Simulation summary

We ran TASK on the oxygen-vacancy–hydrogen complex near the interface of a-Al₂O₃-capped β-Ga₂O₃(-201) (1.4 Å into the amorphous Al2O3 from interface 1) (remark: one site in one model; shallow levels aren't counted; the passivant doesn't stay bonded at the defect; its depth differs with its charge) and found that its stable defect charge with Fermi energy at the valence band top of β-Ga₂O₃ is 3 e and its ground-state charge q at the n-type limit (E_F = CBM) of β-Ga₂O₃ is 1 e.

When an O atom (neighbours Ga at 1.85 Å (which has 4 O), Ga at 1.92 Å (4 O), Ga at 1.94 Å (5 O)) in amorphous In-Ga-O with In:Ga = 1:2 (defect-free, quenched sample 6, 1 eV broadening, energy scale calibrated to ZnO's measured peak) is calculated with r2SCAN with a full core hole (remark: such values missed their lab check; a learned potential made the glass), the X-ray absorption onset E_onset at the O K edge (0.25 Mb criterion) is 532.72 eV, the O K-edge XAS centroid (528–548 eV) is 538.99 eV, the O K-edge XAS peak position (1st of 4 peaks) is 534.2 eV, the energy position of oxygen K-edge XANES peak 2 of 4 is 537.9 eV, the O K-edge XANES peak position (peak 3 of 4) is 541.9 eV and the photon energy of the 4th of 4 absorption maxima at the oxygen K edge is 543.9 eV.

We ran r2SCAN with half a core hole on an O atom (neighbours Ga at 1.84 Å (which has 4 O), In at 2.12 Å (4 O), In at 2.16 Å (5 O)) in non-crystalline InGaZnO₄ formed by cooling at 270 kelvin per picosecond (defect-free, quenched sample 7, 1 eV broadening, energy scale calibrated to ZnO's measured peak) (remark: such values missed their lab check; a learned potential made the glass) and found that its X-ray absorption onset E_onset at the O K edge (0.25 Mb criterion) is 531.74 eV, its O K-edge XAS centroid (528–548 eV) is 538.58 eV, its O K-edge XAS peak position (1st of 5 peaks) is 534.1 eV, its energy position of oxygen K-edge XANES peak 2 of 5 is 535.7 eV, its O K-edge XANES peak position (peak 3 of 5) is 537.3 eV and its photon energy of the 4th of 5 absorption maxima at the oxygen K edge is 540.1 eV.

We ran LAK on r2SCAN geometries on an In atom (bonded to 5 O; to 6 O without the defect; 3.44 Å from the defect) at an O vacancy holding one H (charge -1; as H on metal; the missing O was bonded to 2 In and 2 Ga; nearest metals Ga at 1.7 Å, Ga at 1.9 Å, In at 2.9 Å, In at 3.4 Å and In at 3.4 Å) in amorphous In-Ga-Zn-O (In:Ga:Zn = 3:2:1) (remark: such values missed their lab check, which had only other elements; a learned potential made the glass; it may ionize in a larger cell; metals trap two of the electrons, and in HSE06 such forms are almost never as stable as charge +1; includes a lasting rearrangement of the glass; the sign means little, as η is near 1) and found that its ¹¹⁵In quadrupole coupling C_Q (eQV_zz/h) is -281 MHz.

When SiHBr₃* ⟶ SiHBr₂* + Br* on the Si-terminated ZrSi₂(021) surface (c < a < b) is calculated with rev-vdW-DF2 (remark: this method missed its lab check; the saddle is mainly another motion than the bond's breaking), the activation energy (E_a) relative to the adsorbed reactant state is 0.12 eV and the E_TS − E(gas-phase reactant) is -0.37 eV.

When the product complex of the gas-phase protolysis Ti(N(CH3)2)3Cp + HCOOH → Ti(N(CH3)2)2(HCOO)Cp + HN(CH3)2 (singlet) is calculated with ωB97X-D3(BJ), the r(Ti–N) of the scissile bond is 4.48 angstrom, the MBO(Ti–N) for the bond broken during the reaction is 0.02, the r(H–O) of the scissile bond is 2.09 angstrom, the MBO(H–O) for the bond broken during the reaction is 0.03, the Ti-O bond distance (bond that forms during the reaction) is 1.95 angstrom and the MBO of the Ti–O bond that forms in the reaction is 0.74.

We ran BEEF-vdW on rev-vdW-DF2 geometries on an ordered monolayer of the alcohol C8H18O (R-OH → RO* + H*, R = octyl, H* on a surface anion) on pristine (110) face of RuO₂ (5.1 molecules per nm², 2 per cell) (remark: not checked against measurements; r2SCAN+rVV10's magnetism here may be an artefact) and found that its surface work function prior to functionalisation is 5.78 eV.

When an added B atom (bonded to 3 O at 1.35 to 1.36 Å; 4.1 Å into the amorphous SiO2 from the interface) at a Si dangling bond (backed by three O) with B in place of the Si (charge 0; 4.1 Å into the amorphous SiO2 from the interface) in a stack of SiO₂-covered Si(110) is calculated with HSE06 (remark: one small model of the interface), the ground-state IAO charge of B is 0.73 e.

When the O-O pair (O_P–O_P) in zinc-blende gallium monophosphide (charge +2, C2v symmetry) is calculated with HSE06 at r2SCAN's lattice, the mean O–Ga distance over 3 neighbors of the other O of the defect pair in a 64-site cell with one k-point is 2.008 angstrom and the mean separation of one of the defect's two oxygen atoms from 3 neighbouring gallium atoms in a cell of 64 lattice sites sampled at one k-point is 2.004 angstrom.

We ran RPBE//rev-vdW-DF2 on the reaction Si2Cl6* → 2 SiCl3* on Si-terminated CoSi2(111) precovered with 0.7 iPr-dad per nm² (1.49 nm² cell, iPr-dad: 1,4-diisopropyl-1,4-diazabutadiene) (remark: only an estimate, as no saddle converged; the clean surface's cell may differ in width; the clean surface's value is doubtful) and found that its transition-state destabilization relative to the clean surface, both energies referenced to the gas (positive = less stable) is 0.21 eV.

We ran ωB97M-V//ωB97X-D3(BJ) on the gas-phase dissociation Pt(OH)(dmap)⁻ → Pt(dmap)⁻ (rearranged) + OH (dmap: 1-dimethylamino-2-propoxo) (remark: not checked against measurements) and found that its fragmentation energy at 0 K is 3.87 eV.

When a surface O atom (bonded to 2 Hf, and to Si of the adsorbate; 0.1 Å above the adsorbate-free surface's top heavy atom) beside the adsorbed product of the step SiH(NMe2)3 → SiH(NMe2)2* + NMe2* on bare, unpassivated (-111) surface of the monoclinic polymorph of HfO₂ (coverage 0.76 per nm²) is calculated with HSE06 ΔSCF on r2SCAN+rVV10 geometries (remark: its lab check passed, but had no case like this; the product may have lower forms), the E_B(O 1s) (adsorbate-free surface E_vac = 0, calibrated to one experimental line) is 536.62 eV and the ΔE_B(O 1s) relative to the substrate line is 1.14 eV.